formula; space group; system; functional; result
MgZn5S3Se3; P3m1, No. 156; -; SevenNet-0 (machine-learned potential); "shear modulus (Hill average) 24.31 GPa; Young's modulus (Hill average) 64.16 GPa; elastic constant C11 93.27 GPa; elastic constant C12 46.38 GPa; elastic constant C13 37.60 GPa; elastic constant C33 104.4 GPa"
TeMoO6; Pmm2, No. 25; at 12 GPa; LDA; density of states within about 0.2 eV of the Fermi level 0.037 states/eV per atom